Computed values

1. Ru3Co2Cu [Pm], -3% uniaxial strain along [010], other dimensions held: GGA-PBE near-Fermi-level density of states (DOS, window half-width ≈ 0.2 eV) 1.261 states/eV per atom, spin polarisation of the electronic states near the Fermi level -18.98 %, maximum spin magnetic moment on a single atom 1.293 Bohr magnetons, E_strained − E_unstrained 14.69 meV per atom, applied uniaxial stress (σ > 0 for tension) -13.20 GPa
2. thiospinel tricobalt tetrasulfide, (001) in-plane biaxial strain of +2.25%: MACE-MPA-0 (machine-learned potential) lowest optical phonon frequency at Γ (imaginary shown as negative) 107.4 1/cm